Simulation summary

* Co2Ga2Sn (space group No. 164), (0001) face, film 4.9 angstroms in thickness: PBEsol work function 4.8 eV
* Ti6InBi (space group No. 200), neutral V_In center, 32 atoms/cell: HSEsol density of states within about 0.4 eV of the Fermi level 1.129 states/eV per atom
* UAsSb (space group No. 129), Sn_As center, substitution level 1/8: LDA density of states within about 0.4 eV of the Fermi level 2.089 states/eV per atom, spin polarisation near the Fermi level 2.64 %, net spin moment of the cell 0.632 μB, largest spin moment on one atom 1.619 μB
* ZrPt2S2Se4 (space group No. 156), As_S center (next to 3 Pt), 12.5% As-doped: r2SCAN+D3(BJ) density of states within about 0.4 eV of the Fermi level 0.137 states/eV per atom
* Zr3Cr8Al (space group No. 156), neutral V_Cr center (site 2 of 4), 36-atom supercell, elemental reference states: LDA (remark: doubtful: it includes the strain energy of another functional's geometry) formation energy 2.3 eV
* CaS2O6, Sc_Ca center in a sheet, substitution level 1/4: r2SCAN+D3(BJ) ionization energy 2.9 eV
* ZrMoN2 (space group No. 157), (10-10) face, film 10.6 angstroms in thickness: PET-OMat-S+D3(BJ) (machine-learned potential) surface energy 3.2 J/m²
* Ba7Tl12Zn2S14 (space group No. 1), close dopant pair: PET-OMat-S (machine-learned potential) (remark: doubtful: it includes the strain energy of another functional's geometry) interaction energy of the pair (negative for attraction) -0.576 eV
* Ba2IrAgN (space group No. 123), B_N center, substitution level 1/6: PBEsol substitution energy 2.4 eV
* MgScNi (space group P4/mmm), neutral O interstitial, 24-atom cell: r²SCAN density of states within about 0.4 eV of the Fermi level 0.561 states/eV per atom
* Mg3SnSTe3 (space group No. 8): PBEsol volume 25 Å³ per atom
* BaAgZn2 (space group No. 166), neutral B_i center, 32-atom supercell, elemental reference states: r²SCAN formation energy 1.7 eV